BEEF-vdW on rescaled rev-vdW-DF2 geometries gives a single B impurity on a subsurface Ni site 4.0 Å deep in ferromagnetic Ni(111) (remark: the same calculation in rev-vdW-DF2 missed its lab check on pure metals) a B_Ni defect formation energy with chemical potentials from gas-phase BH₃ minus 3/2 H₂ for B and the ferromagnetic elemental solid for Ni of -0.06 eV.
r2SCAN+rVV10 on rescaled rev-vdW-DF2 geometries predicts that the Si/Ti-terminated C54-TiSi₂(131) surface with one top-plane Ti atom replaced by Pd (axis convention a < b < c) (remark: the same calculation in rev-vdW-DF2 missed its lab check on pure metals) has a reaction energy ΔE for host + Pd(s) → Pd-substituted host + Ti(s) of -0.40 eV and a segregation energy ΔE_seg referenced to a like site 4.6 Å beneath the surface (negative values favour this site) of -1.74 eV.